DFT results

clean W(110) surface, reaction MoO2Br2 → MoO2Br* + Br* at a full inhibitor layer of butanethiol (bound by BuSH → C4H9S* + ½ H2; 6.1 per nm²), 1.48 nm² cell | rev-vdW-DF2//r2SCAN+rVV10 (remark: not checked against measurements; the inhibitors move aside, over an unknown barrier) | energy of the adsorbed products relative to the separated reactants: -0.41 eV
bare Co(0001), reaction [C2H3O2]* + CoCp2 → C5H5* + [C2H3O2]Co(C5H5)* (CoCp2 = bis(cyclopentadienyl)cobalt) at a full inhibitor layer of acetic acid (bound by AcOH → C2H3O2* + ½ H2; 6.8 per nm²), less one molecule per cell,, 1.47 nm² cell | optB88-vdW//r2SCAN+rVV10 (remark: not checked against measurements) | energy of the adsorbed products relative to the separated reactants: 0.24 eV
bare TiN(100) surface, reaction MoCl5 → MoCl4* + Cl* at a full inhibitor layer of benzaldehyde (bound by benzaldehyde → benzaldehyde*; 2.2 per nm²), less one molecule per cell,, 1.78 nm² cell | optB88-vdW//r2SCAN+rVV10 (remark: not checked against measurements; its electronic state is in doubt; other bonds change too; the inhibitors move aside, over an unknown barrier) | energy of the adsorbed products relative to the separated reactants: -5.33 eV
OH-terminated amorphous Al₂O₃ (7.2 OH nm⁻²), reaction SiPh(OMe)3 → SiPh(OMe)2* + OMe* (with one of the surface's OH pulled off it and onto the Si, so that the unit has no bond to the surface; SiPh(OMe)3 = trimethoxy(phenyl)silane), 2.22 nm² cell | HSE06-D3(BJ)//r2SCAN+rVV10 (remark: not checked against measurements; a product has no bond to the surface, and might desorb; one patch of a glass that a learned potential made; the slab has a lower form) | energy of the adsorbed products relative to the separated reactants: -1.23 eV